Calculated properties

## fresnoite (TiBa2Si2O8)
r2SCAN results
strongest Raman line: 865 cm-1
strongest Raman line percent of area: 20
strongest Raman line efficiency: 65 ×10⁻⁹ per cm per sr
total Raman efficiency: 320 ×10⁻⁹ per cm per sr
mean electronic permittivity: 3.16

## rhombohedral MgLa2GeO6 (space group R-3)
r2SCAN results
strongest Raman line: 258 cm-1
strongest Raman line percent of area: 40
strongest Raman line efficiency: 100 ×10⁻⁹ per cm per sr
total Raman efficiency: 250 ×10⁻⁹ per cm per sr
mean electronic permittivity: 4.38

## monoclinic C2H4AgN5O5 (space group Cc)
r2SCAN+rVV10 and r2SCAN results
strongest Raman line: 132 cm-1
strongest Raman line percent of area: 9
strongest Raman line efficiency: 81 ×10⁻⁹ per cm per sr
total Raman efficiency: 900 ×10⁻⁹ per cm per sr
mean electronic permittivity: 2.88

## orthorhombic SnTi2CaO6 (space group Amm2)
r2SCAN results
strongest Raman line: 301 cm-1
strongest Raman line percent of area: 11
strongest Raman line efficiency: 230 ×10⁻⁹ per cm per sr
total Raman efficiency: 2000 ×10⁻⁹ per cm per sr
mean electronic permittivity: 5.07

## monoclinic Ti2PbO6 (space group C2/m)
r2SCAN results
strongest Raman line: 722 cm-1
strongest Raman line percent of area: 20
strongest Raman line efficiency: 2000 ×10⁻⁹ per cm per sr
total Raman efficiency: 9800 ×10⁻⁹ per cm per sr
mean electronic permittivity: 6.50

## Nd2(C3H2O6)3·6H2O (space group R32)
r2SCAN+rVV10 and r2SCAN results
strongest Raman line: 3329 cm-1
strongest Raman line percent of area: 10
strongest Raman line efficiency: 34 ×10⁻⁹ per cm per sr
total Raman efficiency: 330 ×10⁻⁹ per cm per sr
mean electronic permittivity: 2.37

## CdZn3Se4 (space group P-4m2)
r2SCAN+rVV10 and r2SCAN results
strongest Raman line: 234 cm-1
strongest Raman line percent of area: 29
strongest Raman line efficiency: 47 ×10⁻⁹ per cm per sr
total Raman efficiency: 160 ×10⁻⁹ per cm per sr
mean electronic permittivity: 6.46

## Rh2O3 (space group Pbcn)
r2SCAN results
strongest Raman line: 266 cm-1
strongest Raman line percent of area: 34
strongest Raman line efficiency: 6100 ×10⁻⁹ per cm per sr
total Raman efficiency: 18000 ×10⁻⁹ per cm per sr
mean electronic permittivity: 14.79